Simulation summary

| Crystal | Space group | Functional | Remark | SrAl₂O₄–BaAl₂O₄ mixing energy (C2 endmembers as reference) [meV atom⁻¹] |
|---|---|---|---|---|
| BaSrAl4O8 | P1 | AM05 | doubtful: the cell and its end members may not have kept one structure | 6.488 |